DFT results

Mg3Al6Pb2C5 (P-3m1) by r2SCAN+rVV10 => total magnetic moment per atom 0.00 μB per atom
La2GeI2 (P-3m1) by r2SCAN+rVV10, averaged at 300 K => average hole effective mass 1.26 m0